First-principles data

Q: What does r2SCAN+rVV10 give for Th2Pd (space group I4/mcm)?
A: The ρ is 12.06 g/cm^3, the formation energy with respect to competing phases is -6 meV atom⁻¹, the cohesive energy per atom is 6.22 eV atom⁻¹ and the DOS at E_F is 0.98 per eV per atom.

Task: estimate the DFT (r2SCAN) result for Cs2BaP2O7 (space group R-3m, #166) (nonmagnetic calculation).
Answer: ρ 3.99 g/cm^3 and cohesive energy per atom 5.16 eV atom⁻¹

Task: estimate the DFT (r2SCAN) result for V2Fe3Ge (space group P63/mmc, #194).
Answer: ρ 7.33 g/cm^3, formation energy with respect to competing phases 121 meV atom⁻¹, cohesive energy per atom 4.64 eV atom⁻¹ and DOS at E_F 0.90 per eV per atom

Q: What does DFT (r2SCAN) give for TiTaN (space group P-3m1, #164)?
A: The ρ is 10.47 g/cm^3, the formation energy with respect to competing phases is 66 meV atom⁻¹, the cohesive energy per atom is 7.05 eV atom⁻¹ and the DOS at E_F is 0.31 per eV per atom.

Q: What does r2SCAN+rVV10 give for ScAl2Ge (space group I4/mmm, #139)?
A: The ρ is 4.14 g/cm^3, the formation energy with respect to competing phases is 39 meV atom⁻¹, the cohesive energy per atom is 4.39 eV atom⁻¹ and the DOS at E_F is 0.26 per eV per atom.

Q: What does DFT (r2SCAN) give for LaGeBO5 (space group P31)?
A: The ρ is 5.14 g/cm^3, the formation energy with respect to competing phases is 3 meV atom⁻¹ and the cohesive energy per atom is 6.27 eV atom⁻¹.

Task: estimate the DFT (r2SCAN) result for NiFeV4O12 (space group P2/m, #10).
Answer: ρ 4.24 g/cm^3, formation energy with respect to competing phases 32 meV atom⁻¹, cohesive energy per atom 5.71 eV atom⁻¹ and DOS at E_F 0.20 per eV per atom

Task: estimate the r2SCAN+U result for SrNiF6 (space group R-3m, #166).
Answer: ρ 4.48 g/cm^3 and formation energy with respect to competing phases -94 meV atom⁻¹